First-principles data

orthorhombic SrSn2Se5 (Pna21, #33) / r2SCAN+rVV10 / E_f -0.9 eV/atom
orthorhombic Sc2Ir2B (Pmc21, #26) / DFT (r2SCAN) / E_f -0.9 eV/atom
VCu2Au (P4/nmm) / DFT (r2SCAN) / E_f 0.0 eV/atom
monoclinic Cu2SnPS4F (P21, #4) / r2SCAN+rVV10 / E_f -0.7 eV/atom
MgSeO3 (Pnma) / r2SCAN+rVV10 / E_f -1.8 eV/atom [measured: MgSeO3 (phase not stated): formation enthalpy -899.75 kJ/mol (298 K)]
monoclinic CuFe2GeC2O4F12 (C2/c, #15) / r2SCAN+U+rVV10 / E_f -2.2 eV/atom
rhombohedral Mg2Cr5C3 (R-3m, #166) / DFT (r2SCAN) / E_f 0.1 eV/atom
VCr2C2 (Cmcm) / DFT (r2SCAN) / E_f -0.2 eV/atom
tetragonal CuInGe2As4 (I-4, #82) / DFT (r2SCAN) / E_f -0.1 eV/atom
SrCoO2F (P21/c) / r2SCAN+U / E_f -2.5 eV/atom
triclinic ZrB8 (P-1, #2) / DFT (r2SCAN) / E_f -0.3 eV/atom
ZnHfRuO6 (P-31c) / DFT (r2SCAN) / E_f -1.9 eV/atom
Ni3PdSb3 (P63mc) / DFT (r2SCAN) / E_f -0.2 eV/atom
orthorhombic RbN (Pmmm, #47) / DFT (r2SCAN) / E_f -0.1 eV/atom
tetragonal Cs3MgCo2FeO8 (P-4, #81) / hybrid DFT (HSE06) / E_f -1.5 eV/atom
orthorhombic BaMnSc2S5 (Pmc21, #26) / DFT (r2SCAN) / E_f -2.0 eV/atom
orthorhombic Ni3MnFe2O8 (Imma, #74) / hybrid DFT (HSE06) / E_f -1.6 eV/atom
monoclinic SrHf2CoP4 (P2/m, #10) / DFT (r2SCAN) / E_f -1.1 eV/atom
trigonal Ag3PdGaO4 (P31m, #157) / DFT (r2SCAN) / E_f -0.7 eV/atom
tetragonal BaIn2ZrN4 (I-42m, #121) / DFT (r2SCAN) / E_f -0.6 eV/atom
Li4Ni3Mn3Nb2O16 (P1) / r2SCAN+U / E_f -2.1 eV/atom
tetragonal TaCo3 (I4/mmm, #139) / DFT (r2SCAN) / E_f 0.0 eV/atom
monoclinic VOSe (C2/m, #12) / HSE06+D3 / E_f -1.6 eV/atom
TiNi (Pnma) / DFT (r2SCAN) / E_f -0.4 eV/atom [measured: TiNi (phase not stated): formation enthalpy -66.53 kJ/mol (298 K)]
Li8TiTc12N24 (P2) / r2SCANh / E_f -0.5 eV/atom
monoclinic Ti3CrC (P21/m, #11) / DFT (r2SCAN) / E_f -0.4 eV/atom
monoclinic Rh2SiSe5 (C2/m, #12) / r2SCAN+rVV10 / E_f -0.6 eV/atom
hexagonal Zr3Co3Ge2As (P-62m, #189) / DFT (r2SCAN) / E_f -0.7 eV/atom
SnSi2O5 (P-1) / r2SCAN+rVV10 / E_f -2.6 eV/atom
rhombohedral Sr2CaHf3(BO3)6 (R3, #146) / PBE0 / E_f -3.1 eV/atom
orthorhombic TiRu2P3 (Pmn21, #31), ISPIN = 1 / r2SCAN+rVV10 / E_f -0.8 eV/atom
monoclinic Sr2CoSe4 (P21/c, #14) / DFT (r2SCAN) / E_f -1.4 eV/atom